Simulation summary

Within PBE, MgCdZnO3(010) surface [Cm] (t_film = 8.3 Å) (remark: doubtful: it includes the strain energy of another functional's geometry) is found to have a surface energy of 0.99 J m⁻².
Within PBEsol, the (010) surface of Ti3MoN2 [Imm2] (4.1 Å film) is found to have a surface energy of 2.05 J m⁻².
Within LDA, L10 NiFe(110) surface [P4/mmm] (t_film = 7.0 Å) (remark: doubtful: it includes the strain energy of another functional's geometry) is found to have a surface energy of 3.07 J m⁻².
Within PBE, HfWO4(101) surface [P4/mmm] (t_film = 11.4 Å) (remark: doubtful: it includes the strain energy of another functional's geometry) is found to have a surface energy of 0.83 J m⁻².
Within PBEsol, the (001) surface of Ta3V2C5 [Immm] (15.3 Å film) is found to have a surface energy of 3.83 J m⁻².
Within PBEsol, the (100) surface of TiRuO4 [Cmmm] (9.7 Å film) is found to have a surface energy of 1.17 J m⁻².
The (11-20) surface of CdHgZnS3 [P3m1] (8.2 Å film) was studied in PBE, where its surface energy equals 0.23 J m⁻².
The (010) surface of Pb2SnSe2Te [Imm2] (9.3 Å film) was studied in AM05 (remark: doubtful: it includes the strain energy of another functional's geometry), where its surface energy equals 0.22 J m⁻².
Within PBE+D3(BJ), ordered Ga0.5Al0.5N(110) surface [P4/mmm] (t_film = 16.6 Å) (remark: doubtful: it includes the strain energy of another functional's geometry) is found to have a surface energy of 1.67 J m⁻².
Within LDA, rhombohedral antimony(0001) surface [R-3m] (t_film = 7.4 Å) is found to have a surface energy of 0.35 J m⁻².
wurtzite boron nitride(11-20) surface (t_film = 10.2 Å) was studied in r²SCAN (remark: doubtful: it includes the strain energy of another functional's geometry), where its surface energy equals 2.39 J m⁻².
Within WC, the (010) surface of SiO2 [Cc] (12.8 Å film) (remark: doubtful: it includes the strain energy of another functional's geometry) is found to have a surface energy of 1.82 J m⁻². In the lab, SiO2 (phase not stated) shows a mean surface energy of 0.287 J/m² (surface free energy in vacuo).
ordered Cd0.5Zn0.5Te(11-20) surface [P3m1] (t_film = 9.0 Å) was studied in PBE+D3 (remark: doubtful: it includes the strain energy of another functional's geometry), where its surface energy equals 0.38 J m⁻².
Within PW91, PtNiGeSi(010) surface [P2_1/m] (t_film = 7.2 Å) (remark: doubtful: it includes the strain energy of another functional's geometry) is found to have a surface energy of 1.37 J m⁻².
silver sulfide(010) surface [Cmcm] (t_film = 6.9 Å) was studied in PBEsol, where its surface energy equals 0.23 J m⁻².
Within MACE-MPA-0 (machine-learned potential), lanthanum yttrium sulfide(11-20) surface [P3m1] (t_film = 6.7 Å) is found to have a surface energy of 0.68 J m⁻².
Within r2SCAN+D3(BJ), Li2VAlO4(100) surface [Pmmn] (t_film = 10.1 Å) (remark: doubtful: it includes the strain energy of another functional's geometry) is found to have a surface energy of 0.98 J m⁻².
MnP-type nickel monosilicide(100) surface [Pnma] (t_film = 10.2 Å) was studied in LDA (VWN) (remark: doubtful: it includes the strain energy of another functional's geometry), where its surface energy equals 2.59 J m⁻².
Within PBEsol, MgAl4(010) surface [P-1] (t_film = 4.7 Å) is found to have a surface energy of 1.05 J m⁻².
The (010) surface of Ni2Ge [Pnma] (3.8 Å film) was studied in PBE, where its surface energy equals 1.51 J m⁻².
ordered Ga0.4Al0.6As0.8Sb0.2(11-20) surface [R3m] (t_film = 8.2 Å) was studied in PBEsol, where its surface energy equals 0.66 J m⁻².
Within MACE-MPA-0 (machine-learned potential), the (001) surface of rock-salt ZnO [Fm-3m] (6.4 Å film) is found to have a surface energy of 0.70 J m⁻².
Within PBE, SrAu2As2(100) surface [P4/nmm] (t_film = 4.5 Å) (remark: doubtful: it includes the strain energy of another functional's geometry) is found to have a surface energy of 0.61 J m⁻².
Within r2SCAN+rVV10, the (100) surface of Ti2PtPdSi2 [Pmn21] (7.6 Å film) (remark: doubtful: it includes the strain energy of another functional's geometry) is found to have a surface energy of 2.63 J m⁻².